V4MoAl (P4/mmm, #123) | r²SCAN+rVV10 | volume 13.8 Å³ per atom
ordered SiZr0.5Ti0.5O4 (Cmm2, #35) | MS-PBEl | calculated band gap 2.21 eV
ZrMoS4 (Pmmn) | GFN1-xTB (tight binding) (remark: doubtful: it relaxed to a cell whose proportions differ from the given one's by over 8%) | calculated smallest direct gap 0.223 eV
CdHg5S2Se4 (P1) | Stillinger-Weber (force field) | volume 27.0 Å³ per atom